Computed values

formula & space group & case & functional & remark & result \\
\hline
(100) γ-TiCu surface & P4/nmm, #129 & thickness t = 4.7 Å & EAM (force field) & - & surface energy 1.70 J/m2 \\
tin diselenide (SnSe$_2$) & - & freestanding sheet & r2SCAN+rVV10 & - & ionization energy 6.39 eV \\
orthorhombic ordered CdS$_{0.25}$Se$_{0.75}$ & Pmm2, #25 & - & r2SCAN & - & theoretical band gap 1.10 eV \\
As2 Sb1 Sc3 Se3 Te6 & - & freestanding sheet & WC & doubtful & electron affinity 5.06 eV \\
(001) tetragonal Ag1 Ti2 surface & I4/mmm, #139 & thickness t = 17.9 Å & LDA & - & work function 4.27 eV \\
tetragonal C3 Nb1 Ta2 & I4/mmm, #139 & neutral niobium vacancy ($\mathrm{V_{Nb}}$), 30-site supercell & PBEsol & - & density of states within about 0.4 eV of the Fermi level 0.270 states/eV per atom \\
hexagonal C2 Si1 W1 & P6$_3$mc, #186 & - & PET-OMat-S (machine-learned potential) & - & elastic constant C44 67.69 GPa \\
tetragonal magnesium tantalate (MgTa$_2$O$_6$) & P4$_2$/mnm, #136 & (100) facet, thickness t = 4.7 Å & PBEsol & - & electron affinity 4.77 eV \\
(11-20) hexagonal ordered Hf$_{0.5}$Zr$_{0.5}$ surface & P-6m2, #187 & thickness t = 7.9 Å & PBE & - & work function 3.12 eV \\
In4TeSeS2 & Cm & sheet, 1 layer & SevenNet-l3i5+D3(BJ) (machine-learned potential) & - & formation energy -0.44 eV/atom \\
In2GaAl3Sb2As4 & Cm & - & LDA & doubtful: it includes the strain energy of another functional's geometry & energy of mixing from In2GaAl3Sb6 and In2GaAl3As6 in the Cm structure 9.678 meV/atom \\
ZrTiO4 & C2/m & (001) surface, 7.2 Å film & MACE-MPA-0 (machine-learned potential) & - & surface energy 1.34 J/m2 \\
K4NaCl5 & I4/m & (001) surface, 9.2 Å film & PBEsol & - & surface energy 0.13 J/m2 \\
tetragonal B2 C2 Y1 & P4/mbm, #127 & - & LDA & - & density of states within about 0.4 eV of the Fermi level 0.167 states/eV per atom \\
CoFe & Cmmm & (100) surface, 8.3 Å film & PBEsol & - & net magnetic moment 2.20 μB/atom \\
(100) tetragonal Ba1 S2 Te1 surface & P-42$_1$m, #113 & thickness t = 3.6 Å & HSE06@PBE & - & electron affinity 3.08 eV \\
In2Ga2AlN5 & R3m & neutral Al-on-In antisite (site 2 of 2), 40-atom cell & LDA & - & mean outward shift of the defect site's first shell of neighbours -0.133 Å; largest shift of a host atom 0.139 Å \\
double perovskite LiBa2ReO6 & Fm-3m & (110) surface, 11.4 Å film & PBEsol & - & theoretical smallest direct gap 1.771 eV \\
orthorhombic Al1 As4 In5 P2 & Pmm2, #25 & zinc substitutional on indium ($\mathrm{Zn_{In}}$) (site 2 of 3), 1 out of 10 & MACE-MPA-0 (machine-learned potential) & - & substitution energy 0.12 eV \\
WMo2S2Se4 & Cm & - & optB88-vdW & doubtful & mean electron effective mass 0.58 m_e \\
monoclinic Ag1 As1 O2 & C2, #5 & - & r2SCAN & - & theoretical band gap 2.56 eV \\
gallium nitride (GaN) & - & zinc substitutional on gallium ($\mathrm{Zn_{Ga}}$), 1 out of 18 & SCAN & doubtful & net spin moment of the cell 0.421 μB; largest spin moment on one atom 0.029 μB \\
rhombohedral Co1 Rh1 & R-3m, #166 & - & PBEsol & - & net magnetic moment 1.17 μB/atom \\
(110) zinc blende mercury selenide surface & - & thickness t = 11.1 Å & Stillinger-Weber (force field) & - & surface energy 0.53 J/m2 \\
(010) monoclinic Bi1 Li2 S4 Sc1 surface & C2/m, #12 & thickness t = 9.5 Å & PBE & - & surface energy 0.62 J/m2 \\
Al3In5N4P4 & Cm & - & LDA & - & volume 17.6 Å³/atom \\
monoclinic ordered Sn$_{0.6}$Ge$_{0.4}$ & Cm, #8 & neutral germanium vacancy ($\mathrm{V_{Ge}}$) (site 2 of 4), 30-site supercell & PBEsol & - & mean outward shift of the defect site's first shell of neighbours -0.459 Å; largest shift of a host atom 0.744 Å \\
monoclinic S1 Se2 Te1 Zr2 & Pm, #6 & - & LDA & doubtful: it includes the strain energy of another functional's geometry & formation energy -1.30 eV/atom \\
(100) tetragonal Nb1 O4 Ti1 surface & I-4m2, #119 & thickness t = 3.9 Å & PBE & - & density of states within about 0.2 eV of the Fermi level 0.435 states/eV per atom \\
rhombohedral Al1 Ga1 O3 & R32, #155 & mercury substitutional on aluminum ($\mathrm{Hg_{Al}}$), 1 out of 8 & WC & - & net spin moment of the cell 1 μB; largest spin moment on one atom 0.181 μB \\
(11-20) trigonal ordered Sc$_{0.5}$In$_{0.5}$N surface & P3m1, #156 & thickness t = 5.3 Å & PBEsol & - & mean distance to the nearest neighbour 2.046 Å; distance between the film's outermost nuclei 3.584 Å; shortest distance between two atoms 1.998 Å \\
(110) cubic Co1 Ti1 surface & Pm-3m, #221 & thickness t = 8.3 Å & PBEsol & doubtful & work function 4.16 eV \\